Computed values

Compound  Symmetry  System  Theory  Result
MgMo2O7  P21/c  at 300 K  r2SCAN  lattice component of thermal conductivity (κ$_l$) 1.5 W/m-K; isotopically pure κ$_{ph}$ 1.5 W/m-K; κ$_{lat}$ (grain size 100 nm) 1.4 W/m-K; lattice thermal diffusivity α$_L$ 0.77 mm²/s; heat-capacity-weighted anharmonic linewidth (% of frequency) 3.6
trigonal C6 Cd2 N6 Os1  P$\bar{3}$1m  temperature: 300 K  r2SCAN  lattice component of thermal conductivity (κ$_l$) 2.8 W/m-K; isotopically pure κ$_{ph}$ 2.8 W/m-K; κ$_{lat}$ (grain size 100 nm) 2.0 W/m-K; lattice thermal diffusivity α$_L$ 1.5 mm²/s; heat-capacity-weighted anharmonic linewidth (% of frequency) 3.5
Th2O(PO4)2  Cmce  at 300 K  r2SCAN  a-axis phonon thermal conductivity κ$_{ph}$ 4.1 W/m-K; lattice thermal conductivity along the b axis 2.5 W/m-K; c-axis lattice thermal conductivity 2.3 W/m-K
rhombohedral Cr1 Cu1 F6  R$\bar{3}$  temperature: 300 K  r2SCAN+U  a-axis phonon thermal conductivity κ$_{ph}$ 12 W/m-K; lattice thermal conductivity along the b axis 12 W/m-K; c-axis lattice thermal conductivity 18 W/m-K